Simulation summary

| compound | space group | case | theory | remark | result |
|---|---|---|---|---|---|
| SiO2 (amorphous, free surface OH: 1.4 nm⁻²) | - | etch step (*O)3Si(OH) + HF(g) + H2O(g) → (*O)2SiF(OH) + *OH + H2O(g) (HF breaking the Si-O back bond, with H2O as the proton's relay), at the silicon atom originally bound to oxygen at 1.62, 1.63, 1.65 and 1.66 Å, with the 1.66 Å bond being cleaved, 1.45 nm² slab model | HSE06-D3(BJ)//r2SCAN+rVV10 with a ωB97M-V cluster correction | not checked against measurements; one patch of a glass that a learned potential made; one site of one small amorphous model; other bonds change too; the surface is metastable, as it has a lower form | reaction energy (from the separated reactants to the separated products) -2.01 eV; desorption energy of the gaseous product 0.60 eV |
| amorphous In-Ga-Zn-O (In:Ga:Zn = 1:1:2) | - | O atom (neighbours Zn at 1.91 Å (which has 4 O), Zn at 1.98 Å (4 O), In at 2.04 Å (4 O), In at 2.32 Å (6 O)), defect-free, melt-quenched sample 4, broadened by 1 eV, energy scale aligned to the experimental peak of ZnO | LAK with a full core hole on r2SCAN geometries | such values missed their lab check; a learned potential made the glass | onset of the O K-edge absorption (where the cross-section reaches 0.25 Mb) 531.79 eV; centroid of the O K-edge absorption (over 528 to 548 eV) 538.45 eV; peak energy of the O K-edge absorption (1st of 3 peaks) 533.8 eV; peak energy of the O K-edge absorption (2nd of 3 peaks) 535.3 eV; peak energy of the O K-edge absorption (3rd of 3 peaks) 541.5 eV |
| gas-phase dissociation 1,3-C4F6 → C2F3 + C2F3 | - | parent molecule: hexafluoro-1,3-butadiene | r2SCAN-D4//ωB97X-D3(BJ) | not checked against measurements | bond dissociation energy at 0 K 5.15 eV |
| amorphous In-Ga-Zn-O (In:Ga:Zn = 2:3:1) | - | O atom (bonded to 2 In and 2 Ga; 3.25 Å from the defect) at an O vacancy (charge +2; the missing O was bonded to 1 In, 1 Ga and 1 Zn; nearest metals In at 2.8 Å, Zn at 2.9 Å, Ga at 3.1 Å, In at 3.3 Å and Ga at 3.5 Å) | LAK on r2SCAN geometries | such values missed their lab check; a learned potential made the glass; includes a lasting rearrangement of the glass | quadrupole coupling C_Q of ¹⁷O -3.74 MHz |
| peroxide defect formed by hole self-trapping (charge state +2) in amorphous In-Ga-Zn-O (In:Ga:Zn = 1:1:4) | - | on atoms within a few Å of an O site at the VBM, initial O–Zn bond lengths 1.93, 1.98, 2.00 and 2.04 Å | HISS | a learned potential made the glass; not checked against measurements, and a related check on crystals missed; one site in one model | transition level below conduction band (+2/0) 2.26 eV; transition level above valence band (+2/0) 1.05 eV |
| gaseous Ge(OAc)2⁺ | - | doublet, cation of: bis(acetato)germanium | ωB97X-D3(BJ) | - | Hirshfeld charge on the Ge atom 0.70 e; Hirshfeld charge on each acetato ligand 0.15 e; Hirshfeld spin population on the Ge atom 0.64; Hirshfeld spin population on each acetato ligand 0.18 |
| Pnma Rh2Si(010) under a thin melt-quenched SiO2 layer | - | 37 atoms/nm² layer, averaged over 2 samples, 80 Å² surface cell | r²SCAN | a learned potential made the layer | mean Rh-O bond length between added atoms and the substrate 2.44 Å; mean Rh-Si bond length between added atoms and the substrate 2.50 Å; mean Si-O bond length between added atoms and the substrate 1.71 Å |
| fourth transition state in the aqueous cleavage of the Si-O bond of SiF3-OSi(OH)3 (a cluster model of SiO2) by HF with HCl | - | 3 further explicit waters, etchant at 1 mol/L, its parts already together, associative path; at this point: Si-O breaks | B3LYP-D4/C-PCM | - | Si-O distance (bond to the leaving group) 3.157 Å; magnitude of the imaginary frequency 44 cm-1 |
| hydroxylated m-HfO2(-111) (2.3 terminal OH nm⁻², 2.3 bridging OH nm⁻²) | - | reaction O-H* + Ti(OiPr)4 → O-Ti(OiPr)3* + iPrOH (first ligand exchange), 1.31 nm² surface cell | transition-state theory on HSE06-D3(BJ)//r2SCAN+rVV10 | r2SCAN+rVV10 missed its lab check on barriers | log10 of the rate constant of crossing the barrier in s⁻¹ (from the adsorbed state, 100 °C) 3.8; log10 of the rate constant of crossing the barrier in s⁻¹ (from the adsorbed state, 200 °C) 5.7; log10 of the rate constant of crossing the barrier in s⁻¹ (from the adsorbed state, 300 °C) 7.0; log10 of the rate constant of crossing the barrier in s⁻¹ (from the adsorbed state, 400 °C) 7.9 |
| cubic RuAl | Pm-3m | free-standing 1.17 nm diameter [100] nanowire, 24 atoms/cell, cell formula Al12Ru12 | r²SCAN | magnetic here, unlike the bulk, perhaps spuriously | mean change in bond length on relaxing from the ideal cut -1.2 %; largest distance between nuclei across the wire 11.4 Å |
| Ge-doped polar orthorhombic ZrO2 (Pca2₁) with Ge on 6.25% of cation sites | - | +2% biaxially strained (001) film, disorder represented by a single Zr30Ge2O64 SQS, concerted polarization flip, polar and spacer layers exchanging roles | PBEsol | the same calculation in r2SCAN+rVV10 missed its lab check; real films switch at far lower fields | intrinsic coercive field from the path's steepest slope (forward) 23.4 MV/cm; intrinsic coercive field from the path's steepest slope (backward) 27.9 MV/cm |
| cubic GaAs | F-43m | 90° Shockley partial, Burgers vector 1/6⟨112⟩, line along ⟨110⟩, glide plane (111), core structure: glide set, with the single-period reconstruction, dipole array with cores 20 Å apart | r²SCAN | this method missed its lab check; the cell has little or no gap, so it may not be converged | core energy above that of the lowest structure in r2SCAN (mean of the As and Ga cores) 0.042 eV/Å |